Simulation summary

bare Rh(111), surface Rh atom (bonded to 9 Rh, and to Br of the adsorbate; level with the adsorbate-free surface's top heavy atom; one of 3 alike) beside reacted HBr (split into Br (on Rh) and H (on Rh)), coverage 1.01 per nm² by r2SCAN ΔSCF on r2SCAN+rVV10 geometries (remark: other products may be lower) -> core-level Rh 3d5/2 binding energy (from the Fermi level, calibrated to one measured line) 306.88 eV, core-level Rh 3d5/2 binding-energy shift (relative to the substrate's own line) -0.34 eV, initial-state part of the Rh 3d5/2 shift (relative to the substrate's own line) -0.41 eV, final-state (screening) part of the Rh 3d5/2 shift (relative to the substrate's own line) 0.07 eV